[HSEsol] Pb₇MgGa₁₆Te₁₆Se₁₆ (C2, no. 5): E_f = -0.6 eV/atom
[DFT (r2SCAN)] Pd₈InAl₂ (C2/m, no. 12): mass density = 10.21 g cm⁻³, signed distance to the hull of all other phases (positive above) = 29 meV per atom, E_coh per atom = 4.47 eV/atom, DOS at the Fermi level = 0.35 per eV per atom
[r2SCAN+rVV10] GaAsSe (Pbam, no. 55): bulk modulus K = 26 GPa
[r2SCAN+rVV10] AgZnGaSe₃ (I4̄2d, no. 122): bulk modulus K = 64 GPa
[G0W0 with the Bethe-Salpeter equation (from r2SCAN)] Tm₂TiO₅ (Pnma, no. 62) (remark: estimated for the indirect exciton, with the direct one at 4.95 eV; 4f levels left out): calculated optical gap E_opt from G_0W_0 plus the Bethe-Salpeter equation = 4.82 eV
[DFT (r2SCAN)] Pd₅Se₄ (I4/m, no. 87), (130) facet (remark: perhaps lowered by a distortion): E_surf = 0.4 J/m2
[r2SCAN+rVV10] Mo2Te3Se (P3m1), neutral Mo vacancy: M_tot(with vacancy) − M_tot(pristine) = 2 μ_B
[r2SCANh] Tb₂PbTe (I4₁/amd, no. 141), neutral V_Te, Te-rich chemical potentials: E_f = 4.6 eV
[the study of adsorption in BEEF-vdW (on RPBE's structures)] NbNiB (Cmcm), (010) surface: Bayesian error estimate σ for the adsorption energy of hydrogen (BEEF-vdW) = 0.06 eV, BEEF-vdW ensemble standard deviation of the CO adsorption energy = 0.21 eV, BEEF-vdW ensemble spread of the difference between the H* and CO* binding energies = 0.16 eV
[r2SCAN+rVV10] Li2CaSiO4 (I-42m), (001) surface: electron affinity χ from a semilocal functional = -1.08 eV, semilocal ionization energy = 5.13 eV
[DFT (r2SCAN)] CaPtSn (Pnma, no. 62): mass density = 8.76 g cm⁻³, signed distance to the hull of all other phases (positive above) = -81 meV per atom, E_coh per atom = 4.66 eV/atom, DOS at the Fermi level = 0.38 per eV per atom
[r2SCAN+rVV10, against HSE06's band edges] ScSb3Te6 (R-3m), Sn on Sb's site: deepest defect level measured from the nearest band edge = 0.16 eV, acceptor ionization energy = 0.16 eV, classical capture barrier height in the configuration coordinate diagram = 1.59 eV, photon energy at the acceptor emission maximum = 0.74 eV
[r2SCAN with the RPA's correction] Zr8C3N4 (C2/m), neutral C vacancy: formation energy of a neutral C vacancy including the random phase approximation correction = 1.79 eV
[DFT (r2SCAN)] orthorhombic Lu₂W₃O₁₂, Oᵢ: binding energy for single-O insertion = -1.16 eV, partial atomic volume of a single added O atom = 1.1 Å^3, change in total cell magnetisation on addition of one oxygen atom = 0.00 μ_B
[DFT (r2SCAN)] Na8TbPaMo8O32 (I-4): shear modulus G = 20 GPa, Young's modulus = 54 GPa
[r2SCAN, with faces that a learned potential relaxed and DFT didn't] Sc₄V₂O₉ (P3̄c1, no. 165): energy of formation of a 5 nm nanocrystal based on surface slabs optimised with an ML potential instead of DFT = -3.255 eV/atom
[DFT (r2SCAN)] double perovskite Ba₂LuSbO₆: mass density = 7.57 g cm⁻³, signed distance to the hull of all other phases (positive above) = -120 meV per atom, E_coh per atom = 5.75 eV/atom
[DFT (r2SCAN)] RuNb₈Mo₃O₃₂ (P1, no. 1) (remark: the magnetic order is undecided): largest atomic magnetic moment = 0.73 μ_B, magnetization = 0.00 T, ferromagnetic stabilization energy relative to the lowest competing magnetic order = -1 meV per magnetic atom
[PBE0] SnF₂ (Fm3̄m, no. 225): E_f = -2.2 eV/atom; vs observed: SnF2 (monoclinic, C2/c): formation enthalpy -2.24 eV/atom
[DFT (r2SCAN)] chalcopyrite CdGeP₂: calculated direct band gap = 1.23 eV; vs observed: band gap 1.8 eV (0 K)
[DFT (r2SCAN)] Sc₅Al (Cmmm, no. 65): largest atomic magnetic moment = 0.42 μ_B, magnetization = 0.00 T, absolute DOS spin polarization at EF = 0.00 %, ferromagnetic stabilization energy relative to the lowest competing magnetic order = -7 meV per magnetic atom
[r2SCAN+rVV10] TlNdTe₄ (P4/nbm, no. 125) (remark: no self-trapped carrier was found): STH binding energy = 0.00 eV
[hybrid DFT (HSE06)] Cs₇RbMg₄(SeO₄)₈·24H₂O (P1, no. 1): calculated Eg^SOC = 6.18 eV
[DFT (r2SCAN)] Sc12Ni6In (Im-3): E_f = -0.4 eV/atom